Simulation summary

At the rev-vdW-DF2 level, cyclo[CH2CHCHCHCHCH] adsorbed on Ru(0001) shows a q_ads (Bader) of -0.36 e, a work-function difference between the surface with and without the adsorbate, one adsorbate per 1.02 nm² of -0.93 eV and an ω_max of the adsorbate (harmonic) of 3058 cm-1.
At the r²SCAN+rVV10 level, dicobalt hexacarbonyl tert-butylacetylene adsorbed on amorphous Al2O3 with 7.2 OH per nm² (0.45 intact molecules per nm²) (remark: one small patch, and a learned potential made the glass; the surface is metastable, as it has a lower form) shows an adsorbate net charge from Bader analysis of 0.00 e and a vacuum level shift upon adsorption of 0.09 eV.
According to rev-vdW-DF2, CH2CCHC(CH2)O on the (111) surface of molybdenum has a q_ads (Bader) of -1.75 e, a work-function difference between the surface with and without the adsorbate, one adsorbate per 1.2 nm² of -0.25 eV and an ω_max of the adsorbate (harmonic) of 3080 cm-1.
According to r²SCAN+rVV10, clean monoclinic HfO2(-111) substrate after COS adsorption (0.76 intact molecules per nm²) has an adsorbate net charge from Bader analysis of -0.14 e and a vacuum level shift upon adsorption of 0.39 eV.
At the rev-vdW-DF2 level, CH3CNHCH2 on the (111) surface of rhodium shows a q_ads (Bader) of -0.18 e, a work-function difference between the surface with and without the adsorbate, one adsorbate per 1.01 nm² of -0.97 eV and an ω_max of the adsorbate (harmonic) of 3279 cm-1.
According to r²SCAN+rVV10, SiMeCl3 adsorbed on bare Si(100), with buckled dimers (p(2×2)) (0.85 intact molecules per nm²) (remark: at best metastable, as a reacted form is lower in r2SCAN+rVV10) has an adsorbate net charge from Bader analysis of -0.02 e and a vacuum level shift upon adsorption of -0.46 eV.
At the r²SCAN+rVV10 level, BCl3 adsorbed on α-quartz SiO2(0001) with 9.7 × 10¹⁴ geminal silanols per cm² (0.70 intact molecules per nm²) shows an adsorbate net charge from Bader analysis of 0.00 e and a vacuum level shift upon adsorption of 0.60 eV.
According to rev-vdW-DF2, Ti(CH3)2Cp adsorbed on Si-terminated C54-TiSi2(111) (remark: some starts fell apart, so it may be short-lived) has a q_ads (Bader) of -0.05 e, a work-function difference between the surface with and without the adsorbate, one adsorbate per 1.36 nm² of -0.61 eV and an ω_max of the adsorbate (harmonic) of 3162 cm-1.
At the rev-vdW-DF2 level, Ti(HBr)(NH)(ads) on TiN(100) with N/Ti termination shows a q_ads (Bader) of -0.04 e, a work-function difference between the surface with and without the adsorbate, one adsorbate per 1.07 nm² of 0.15 eV and an ω_max of the adsorbate (harmonic) of 3430 cm-1.
At the rev-vdW-DF2 level, CF2 on the (111) surface of iridium shows a q_ads (Bader) of -0.32 e, a work-function difference between the surface with and without the adsorbate, one adsorbate per 1.03 nm² of 0.17 eV and an ω_max of the adsorbate (harmonic) of 999 cm-1.